Computed values

[HSE06 hybrid DFT] tetragonal Al3CuP2Se2 in P-4m2, no. 115: minimum vertical separation between the two lowest conduction bands near the CBM (HSE06, up to 5 eV) = 0.00 eV
[Eliashberg theory (on r2SCAN's linear response, with PBEsol's spin-orbit correction)] trigonal CuIr2 in P-3m1, no. 164: linear specific heat coefficient γ_el (r2SCAN, incl. any SOC correction) = 6.30 mJ/(mol K²), r2SCAN superconducting critical temperature from the anisotropic Eliashberg equations with any spin–orbit coupling (SOC) correction applied = 0.0 K, electron-phonon coupling parameter λ_el-ph = 0.30, isotropic Migdal–Eliashberg critical temperature = 0.0 K, λ⟨ω²⟩ (r2SCAN, with any SOC correction) = 98 meV², ω_log (r2SCAN, with any SOC correction) = 16.9 meV
[r2SCAN meta-GGA] SrMg5Sn2 in Immm, (121) surface: surface energy per unit area = 0.62 J/m2
[r2SCAN+rVV10] HfO2 in P42/nmc: magnetization M = 0.00 μB/atom